Task: estimate the r2SCAN-D4//ωB97X-D3(BJ) result for the gas-phase reaction CoCp(CO) + Si(OH)2(OSiH3)2 → CoH(OSi(OH)(OSiH3)2)Cp(CO) (second reactant: a molecular model of a geminal silanol; surface modeled: silica) (remark: not checked against measurements).
Answer: enthalpy change of the reaction at 298 K -30.9 kJ mol⁻¹

Task: estimate the ωB97M-V//ωB97X-D3(BJ) result for the gas-phase ligand exchange InF3 + SiH3N(CH3)2 → In(N(CH3)2)F2 + SiH3F (remark: not checked against measurements).
Answer: enthalpy change of the reaction at 298 K -49.2 kJ mol⁻¹, reaction Gibbs energy ΔrG at 100 °C and 1 bar -48.9 kJ mol⁻¹, reaction Gibbs energy ΔrG at 200 °C and 1 bar -48.0 kJ mol⁻¹, reaction Gibbs energy ΔrG at 300 °C and 1 bar -47.0 kJ mol⁻¹ and reaction Gibbs energy ΔrG at 400 °C and 1 bar -45.8 kJ mol⁻¹

Q: What does PW6B95-D3(BJ)//ωB97X-D3(BJ) give for the formation of Pt(C2H5)Cl2I(CO)2 from PtCl2(CO)2 and CH3CH2I by gas-phase oxidative addition (remark: the same calculation in ωB97M-V missed its lab check on transition metals' reaction enthalpies)?
A: The enthalpy change of the reaction at 298 K is 56.3 kJ mol⁻¹.

Q: What does r2SCAN-D4//PBE0-D3(BJ) give for the gas-phase reaction SiCl3(NEt2) → SiCl3(NHEt) + C2H4 (remark: not checked against measurements)?
A: The reaction enthalpy ΔHr at T = 298 K is 77.8 kJ mol⁻¹.

Q: What does r2SCAN-D4//ωB97X-D3(BJ) give for the gas-phase ligand exchange Ir(acac)(cod) + BH3 → IrH(cod) + BH2OC(CH3)(CHC(CH3)(O)) (acac: acetylacetonate, cod: 1,5-cyclooctadiene) (remark: not checked against measurements)?
A: The enthalpy change of the reaction at 298 K is 18.0 kJ mol⁻¹.

Q: What does PW6B95-D3(BJ)//ωB97X-D3(BJ) give for the protolysis reaction Zn(C2H5)2(g) + (CH3)2NNH2(g) → Zn(CH3N(CH3)NH)(C2H5)(g) + C2H6(g)?
A: The enthalpy change of the reaction at 298 K is -51.1 kJ mol⁻¹.

Task: estimate the r2SCAN+rVV10//PBE0-D3(BJ) result for the gas-phase reaction TaI3 → TaI2 + I (remark: not checked against measurements; a ground state's spin is unsure).
Answer: reaction enthalpy ΔrH at T = 298 K 324.6 kJ mol⁻¹

Q: What does CCSD(T)//ωB97X-D3(BJ) give for the bimolecular gas-phase exchange SiHCl3 + Al(C2H5)3 → SiCl3CH2CH3 + AlH(C2H5)2 (remark: not checked against measurements)?
A: The enthalpy change of the reaction at 298 K is -27.1 kJ mol⁻¹.

Q: What does ωB97M(2)//PBE0-D3(BJ) give for the gas-phase reaction RuCp(dmpd) + NH3 → RuCp(NH2) + Hdmpd (dmpd: 2,4-dimethylpentadienyl) (remark: not checked against measurements)?
A: The reaction enthalpy ΔHr at T = 298 K is 243.4 kJ mol⁻¹.

Q: What does CCSD(T)//PBE0-D3(BJ) give for the gas-phase reaction CF2CCHC(CF2)OH → CF2CCCCF2 + H2O (remark: not checked against measurements)?
A: The reaction enthalpy ΔrH at T = 298 K is 126.3 kJ mol⁻¹.

Task: estimate the RPBE//PBE0-D3(BJ) result for the gas-phase reaction Cu(hfac)2 → Cu(hfac)(CF3) + CF3C(O)CHCO (hfac: hexafluoroacetylacetonate) (remark: not checked against measurements).
Answer: reaction enthalpy ΔrH at T = 298 K 148.8 kJ mol⁻¹

Q: What does PW6B95-D3(BJ)//ωB97X-D3(BJ) give for the reaction GaF3(g) + SiH3N(CH3)2(g) → Ga(N(CH3)2)F2(g) + SiH3F(g) (ligand exchange) (remark: not checked against measurements)?
A: The enthalpy change of the reaction at 298 K is -57.4 kJ mol⁻¹.

Task: estimate the CCSD(T)//ωB97X-D3(BJ) result for the gas-phase reaction Al(CH3CH(CH3)O)(CH3)2 + SiF(OH)(OSiH3)2 → Al(OSiF(OSiH3)2)(CH3)2 + CH3CH(CH3)OH (second reactant: a molecular model of a silanol beside a fluoride; surface modeled: silica) (remark: not checked against measurements; the pair has a much lower bound form, so the molecule may stay on the site instead; the new group bends back onto the metal, which a surface may not allow).
Answer: enthalpy change of the reaction at 298 K -29.6 kJ mol⁻¹

Task: estimate the r2SCAN-D4//PBE0-D3(BJ) result for the gas-phase reaction MoOI4 → MoI4 + O (remark: not checked against measurements).
Answer: reaction enthalpy ΔrH at T = 298 K 472.0 kJ mol⁻¹

Q: What does r2SCAN-D4//PBE0-D3(BJ) give for the gas-phase reaction SbH2(OEt) → SbH3 + MeCHO (remark: not checked against measurements)?
A: The reaction enthalpy ΔHr at T = 298 K is 66.1 kJ mol⁻¹.

Q: What does ωB97M-V//PBE0-D3(BJ) give for the gas-phase reaction Ir(iPr-amd)(chd) + NH3 → Ir(NH2)(chd) + HiPr-amd (chd: 1,3-cyclohexadiene, iPr-amd: N,N'-diisopropylacetamidinato) (remark: not checked against measurements)?
A: The reaction enthalpy ΔHr at T = 298 K is 102.1 kJ mol⁻¹, the Gibbs free energy change of the reaction at 298 K and 1 bar is 88 kJ mol⁻¹, the Gibbs free energy change of the reaction at 500 K and 1 bar is 76 kJ mol⁻¹ and the Gibbs free energy change of the reaction at 700 K and 1 bar is 63 kJ mol⁻¹.

Task: estimate the PBE0-D3(BJ) result for the gas-phase reaction AsH2(NEtMe) → AsH2(NHMe) + C2H4 (remark: not checked against measurements).
Answer: reaction enthalpy ΔHr at T = 298 K 90.8 kJ mol⁻¹ and molar reaction entropy Δ_rS_m at 298 K and 1 bar 162 J/(mol K)

Task: estimate the ωB97M-V//PBE0-D3(BJ) result for the gas-phase reaction Al(CH3CH(CH3)O)(N(CH3)2)2 → Al(N(CH3)2)2 + CH3CH(CH3)O (remark: not checked against measurements).
Answer: reaction enthalpy ΔrH at T = 298 K 494.1 kJ mol⁻¹

Q: What does PW6B95-D3(BJ)//ωB97X-D3(BJ) give for the gas-phase addition of HCHO to WO2Cl2 to form W(HCOO)(OH)Cl2 (remark: not checked against measurements; strong spin-orbit coupling is left out)?
A: The enthalpy change of the reaction at 298 K is 37.3 kJ mol⁻¹.

Q: What does PBE0-D3(BJ) give for the gas-phase reaction Ta(CH3)3Cl2 → Ta(CH3)2Cl2 + CH3 (remark: not checked against measurements)?
A: The reaction enthalpy ΔrH at T = 298 K is 244.2 kJ mol⁻¹ and the ΔrS at 298 K, 1 bar is 170 J/(mol K).

Task: estimate the r2SCAN-D4//PBE0-D3(BJ) result for the gas-phase reaction Sn(NMe2)4 + NH3 → Sn(NH2)(NMe2)3 + HNMe2 (remark: not checked against measurements).
Answer: reaction enthalpy ΔHr at T = 298 K -0.8 kJ mol⁻¹

Q: What does r2SCAN-D4//PBE0-D3(BJ) give for the gas-phase reaction CH3CHCCCH2 → CH2CHCCCH2 + H?
A: The reaction enthalpy ΔrH at T = 298 K is 307.0 kJ mol⁻¹.

Task: estimate the ωB97M-V//PBE0-D3(BJ) result for the gas-phase reaction Li(iPr-amd) + H2O → Li(OH) + HiPr-amd (iPr-amd: N,N'-diisopropylacetamidinato) (remark: not checked against measurements).
Answer: reaction enthalpy ΔHr at T = 298 K 33.5 kJ mol⁻¹, Gibbs free energy change of the reaction at 298 K and 1 bar 30 kJ mol⁻¹, Gibbs free energy change of the reaction at 500 K and 1 bar 27 kJ mol⁻¹ and Gibbs free energy change of the reaction at 700 K and 1 bar 24 kJ mol⁻¹

Q: What does CCSD(T)//PBE0-D3(BJ) give for the gas-phase reaction cyclo[C(CH(CH3)2)CH2CH2C(CH3)CHCH] → cyclo[C(C(CH2)(CH3))CH2CH2C(CH3)CHCH] + H2 (remark: not checked against measurements)?
A: The reaction enthalpy ΔrH at T = 298 K is 106.1 kJ mol⁻¹.

Q: What does CCSD(T)//PBE0-D3(BJ) give for the gas-phase reaction H2 → 2 H (remark: not checked against measurements)?
A: The reaction enthalpy ΔrH at T = 298 K is 435.3 kJ mol⁻¹.

Q: What does r2SCAN-D4//ωB97X-D3(BJ) give for the gas-phase addition of HI to MoOF4 to form Mo(OH)F4I (remark: not checked against measurements)?
A: The enthalpy change of the reaction at 298 K is 44.1 kJ mol⁻¹.

Task: estimate the ωB97M-V//PBE0-D3(BJ) result for the gas-phase reaction W(NEt2)6 + H2O → W(NEt2)5(OH) + HNEt2 (remark: not checked against measurements).
Answer: reaction enthalpy ΔHr at T = 298 K -81.9 kJ mol⁻¹, Gibbs free energy change of the reaction at 298 K and 1 bar -102 kJ mol⁻¹, Gibbs free energy change of the reaction at 500 K and 1 bar -116 kJ mol⁻¹ and Gibbs free energy change of the reaction at 700 K and 1 bar -131 kJ mol⁻¹

Q: What does PW6B95-D3(BJ)//ωB97X-D3(BJ) give for the gas-phase protolysis Ru(EtCp)(dmpd) + HCOOH → Ru(EtCp)(HCOO) + Hdmpd (Hdmpd: 2,4-dimethyl-1,3-pentadiene, dmpd: 2,4-dimethylpentadienyl) (remark: the same calculation in ωB97M-V missed its lab check on transition metals' reaction enthalpies)?
A: The enthalpy change of the reaction at 298 K is 107.9 kJ mol⁻¹.

Q: What does ωB97M-V//PBE0-D3(BJ) give for the gas-phase reaction TiBr4 + NH3 → TiBr3(NH2) + HBr (remark: not checked against measurements)?
A: The reaction enthalpy ΔHr at T = 298 K is 54.9 kJ mol⁻¹, the Gibbs free energy change of the reaction at 298 K and 1 bar is 45 kJ mol⁻¹, the Gibbs free energy change of the reaction at 500 K and 1 bar is 38 kJ mol⁻¹ and the Gibbs free energy change of the reaction at 700 K and 1 bar is 29 kJ mol⁻¹.

Task: estimate the ωB97M-V//ωB97X-D3(BJ) result for the gas-phase reaction MoOCl4 + Si(O)(OSiH3)2 → MoO(OSiCl(OSiH3)2)Cl3 (second reactant: a molecular model of a silanone, which is an Si=O; surface modeled: silica) (remark: not checked against measurements; the new group bends back onto the metal, which a surface may not allow).
Answer: enthalpy change of the reaction at 298 K -311.6 kJ mol⁻¹, reaction Gibbs energy ΔrG at 100 °C and 1 bar -240.3 kJ mol⁻¹, reaction Gibbs energy ΔrG at 200 °C and 1 bar -220.8 kJ mol⁻¹, reaction Gibbs energy ΔrG at 300 °C and 1 bar -201.6 kJ mol⁻¹ and reaction Gibbs energy ΔrG at 400 °C and 1 bar -182.4 kJ mol⁻¹

Task: estimate the PW6B95-D3(BJ)//ωB97X-D3(BJ) result for the protolysis reaction MoCl4(g) + (CH3)3CNH2(g) → Mo((CH3)3CNH)Cl3(g) + HCl(g) (remark: the same calculation in ωB97M-V missed its lab check on transition metals' reaction enthalpies).
Answer: enthalpy change of the reaction at 298 K 11.1 kJ mol⁻¹

Q: What does PBE0-D3(BJ) give for the gas-phase reaction Nb(NEt2)5 → Nb(NHEt)(NEt2)4 + C2H4 (remark: not checked against measurements)?
A: The reaction enthalpy ΔHr at T = 298 K is 84.7 kJ mol⁻¹ and the molar reaction entropy Δ_rS_m at 298 K and 1 bar is 184 J/(mol K).